First-principles data

Task: estimate the r²SCAN+rVV10 result for KSiB3 (Pnnm, No. 58).
Answer: calculated energy gap 2.5 eV

Task: estimate the DFT-r2SCAN result for Na11Mn8(AsO4)As8 (P2, No. 3).
Answer: volumetric mass density 3.76 g/cm3, formation energy with respect to competing phases 60 meV/atom and cohesive energy per atom 3.28 eV/atom

Q: What does PBEsol+DMFT at 600 K give for Na4Fe2O5 (P-1, No. 2) (double counting: following, kelvin: 600)?
A: The relative DMFT spectral weight of the magnetic ions at the poorer gap edge (taken as 0 for no gap or a gap set by a wide band) is 43 %.

Task: estimate the DFT-PBE result for Be2InF7 (C2).
Answer: volumetric mass density 3.29 g/cm3, formation energy with respect to competing phases 22 meV/atom and cohesive energy per atom 4.72 eV/atom

Q: What does r²SCAN+rVV10 give for RbV2As2 (I4/mmm, No. 139)?
A: The average volume per atom is 23 Å³/atom.

Q: What does DFT-PBE give for CsHg2Br5 (P21/m, No. 11)?
A: The magnetic moment per atom is 0.0 μB/atom.

Q: What does r²SCAN+U give for Co2F7 (P-1)?
A: The volumetric mass density is 3.91 g/cm3 and the formation energy with respect to competing phases is 51 meV/atom.

Q: What does DFT-r2SCAN give for Tl5Zn2F13 (I4/mmm, No. 139)?
A: The formation energy per atom is -2.1 eV/atom.